{"formula": "orthorhombic ordered Ge0.0625Si0.9375", "sg": "No. 38", "case": "biaxial ε∥ = +1%, (010) plane", "xc": "DFT-r2SCAN", "remark": "doubtful", "mean electron effective mass [electron masses]": 0.27}
{"formula": "CuPt-ordered Ga0.5Al0.5As", "sg": "No. 160", "xc": "PBEsol+D3", "lowest optical phonon at the zone centre (negative if imaginary) [cm⁻¹]": 61.25}
{"formula": "trigonal CuAg2ClBr2", "sg": "No. 156", "xc": "rSCAN", "remark": "doubtful: it includes the strain energy of another functional's geometry", "formation energy [eV per atom]": -0.5}
{"formula": "trigonal TiS2", "sg": "No. 164", "xc": "optB88-vdW", "remark": "without LO-TO splitting", "highest zone-center phonon frequency [cm⁻¹]": 358}
{"formula": "La2NiO4", "sg": "I4/mmm", "xc": "DFT-PBE", "density of states within about 0.2 eV of the Fermi level [states/eV per atom]": 0.408, "spin polarisation near the Fermi level [%]": -64.38, "largest spin moment on one atom [μB]": 0.624, "observed": "La2NiO4 (phase not stated): ordered moment 1.68 μB (for Ni, neutron diffraction)"}
{"formula": "SnZrPtSe6", "case": "freestanding sheet", "xc": "DFT-PBEsol", "mean distance to the nearest neighbour [Å]": 2.560, "height between the outermost atoms [Å]": 3.076, "lattice constant a [Å]": 6.428, "mean distance from the Pt site to its 6 nearest neighbours [Å]": 2.520}
{"formula": "tetragonal HfSrO3", "sg": "No. 127", "xc": "MACE-MPA-0 (machine-learned potential)", "energy relative to the I4/mcm structure [meV/atom]": 6.67}
{"formula": "orthorhombic NbTiGe2", "sg": "No. 65", "xc": "PW91", "remark": "doubtful: it includes the strain energy of another functional's geometry", "formation energy [eV per atom]": -0.3}
{"formula": "SnZrSe4", "case": "freestanding sheet, uniaxial ΔL/L0 = +2.4% along the in-plane direction orthogonal to a shortest lattice vector", "xc": "DFT-PBE", "transverse strain in the plane [%]": -0.838}
{"formula": "tetragonal WMgZn2O6", "sg": "No. 87", "xc": "DFT-r2SCAN", "lowest optical phonon at the zone centre (negative if imaginary) [cm⁻¹]": -280.6}
{"formula": "rhombohedral ordered Sc0.5In0.5N", "sg": "No. 166", "case": "uniaxial [0001] strain of +3%", "xc": "DFT-PBE", "lattice constant a [Å]": 3.255, "lattice constant c [Å]": 32.74, "density [g/cm³]": 6.227, "mean distance to the nearest neighbour [Å]": 2.308, "shortest distance from In to its first shell of neighbours [Å]": 2.354, "longest distance from In to its first shell of neighbours [Å]": 2.359}
{"formula": "B2 AlRu", "sg": "No. 221", "xc": "DFT-r2SCAN", "remark": "without LO-TO splitting", "highest zone-center phonon frequency [cm⁻¹]": 325}